First-principles data

crystal; symmetry; system; functional; remark; isotropic ²⁹Si hyperfine coupling a [MHz]; axial ²⁹Si hyperfine coupling b (A∥ = a + 2b) [MHz]
4H-silicon carbide; -; Mo interstitial, 4H polytype, charge +2, spin 1, about Cs symmetry, nucleus: Si with 4 C at 1.86 to 1.88 Å, 3.97 Å from the atom with the most spin; r2SCAN on HSE06 geometries; "the ground state is unsure; the isotropic part lacks core polarization"; 6.02; 0.14
diamond cubic Si; Fd-3m; Au on Si's site next to Sn on Si's site, charge +1, spin 1, about C3v symmetry, nucleus: Si with 3 Si at 2.34 to 2.36 Å and 1 Au at 2.42 Å, 2.42 Å from the atom with the most spin, mean of 3 alike; PBEsol on HSE06 geometries; "the ground state is unsure; the isotropic part lacks core polarization"; -25.2; -11.2